amorphous InGaZnO_x (In/Ga/Zn molar ratio 5/1/6), Ga atom (bonded to 5 O; to 4 O without the defect; 3.44 Å from the defect) at an O vacancy holding one H (charge +1; as H on metal; the missing O was bonded to 4 Zn; nearest metals Zn at 1.9 Å, Zn at 1.9 Å, Zn at 1.9 Å, Zn at 2.2 Å and Ga at 3.4 Å); HSE06 on r2SCAN geometries (remark: such values missed their lab check; a learned potential made the glass); quadrupole coupling C_Q of ⁷¹Ga: -13.8 MHz
amorphous InGaZnO_x (In/Ga/Zn molar ratio 3/2/1), Ga atom (bonded to 5 O at 1.84 to 2.35 Å), defect-free, quenched sample 4; r2SCAN meta-GGA (remark: such values missed their lab check; a learned potential made the glass); quadrupole coupling C_Q of ⁷¹Ga: 23.0 MHz; field-gradient asymmetry η: 0.12